BaZnC2O6 (R-3c, #167) was studied in r2SCAN meta-GGA, where its D_calc equals 4.32 g/cm^3, its ΔE vs. competing phases equals 23 meV/atom and its crystal binding energy relative to isolated atoms equals 5.57 eV per atom.

Within r2SCAN+U, MnKCl2 (P4/mmm, #123) is found to have a magnetic moment per atom of 0.00 Bohr magnetons per atom.

Within r2SCAN+U, WCr3O6 (R-3, #148) is found to have a site magnetic moment (max.) of 2.60 μB and a saturation magnetization of 1.34 T.

Mn4AsP3 (P-6m2, #187) was studied in r2SCAN meta-GGA, where its site magnetic moment (max.) equals 3.51 μB, its saturation magnetization equals 0.00 T, its magnitude of the spin polarization at the Fermi level equals 0.0 % and its E(lowest non-FM order) − E(FM) equals -179 meV per magnetic atom.

Within HSE06 hybrid DFT, Ag6Mo2O7ClF3 (P3m1) is found to have a calculated E_g^dir of 3.59 eV.

FeMnO2 (Cc, #9) was studied in r2SCAN meta-GGA, where its cell volume per atom equals 12.0 Å³ per atom.

Within r2SCAN+U, CrVO3 (R3m) is found to have a magnetic moment per atom of 1.00 Bohr magnetons per atom.

Within r2SCAN meta-GGA, SrH2SiO4 (I-42d, #122) is found to have a magnetic moment per atom of 0.00 Bohr magnetons per atom.

GaMn2Y2Si (P4mm, #99) (transition: Néel) was studied in PBE force theorem, where its Weiss constant θ from force-theorem J_ij equals 368 K.

Within r2SCAN meta-GGA, Mn2LaSi2 (I4/mmm, #139) is found to have a D_calc of 5.48 g/cm^3, a ΔE vs. competing phases of -80 meV/atom, a crystal binding energy relative to isolated atoms of 4.58 eV per atom and a N(E_F) of 0.58 per eV per atom.

Within r2SCAN meta-GGA, Fe3Ce4B6 (R-3m, #166) is found to have a site magnetic moment (max.) of 3.13 μB, a saturation magnetization of 0.00 T and a magnitude of the spin polarization at the Fermi level of 0.0 %.

Within r2SCAN meta-GGA, Li2HfO3 (C2/c) (partner: Li(110)) is found to have a work of adhesion at the interface with Li(110) calculated with the r2SCAN functional of 0.93 J m⁻², a r2SCAN wetting ratio with Li(110) of 0.92 and a r2SCAN interface energy with Li(110) of 0.62 J m⁻².